Within rev-vdW-DF2, Ru(EtCp)2 adsorbed on Ir(111), with a quarter layer of O in fcc hollows (2×2) (coverage 0.98 per nm², intact) (remark: partly dissociated, with a bond stretched by over 18%) is found to have a shortest adsorbate–surface C–Ir distance of 2.12 angstrom.